At the hybrid DFT (HSE06) level, a C vacancy near the interface of SiO2 on 4H-SiC(1-100) (1.2 Å into the 4H-SiC from interface 2, at a site bonded to 4 Si) (remark: one site in one model; a metastable level; the carrier is trapped on other atoms nearby; involves a charge that breaks a bond of the interface's own; this method missed its lab check; includes rebonding) shows a vertical -1-to--2 level measured from the valence band maximum of 4H-SiC of 3.75 eV, an E_rel (q: -1 → -2, after the vertical transition) of 1.12 eV, a vertical -2-to--1 level measured from the valence band maximum of 4H-SiC of 1.96 eV, an E_rel (q: -2 → -1, after the vertical transition) of 0.66 eV and a mass-weighted displacement ΔQ between charge states -1 and -2 of 14.2 amu^½ Å.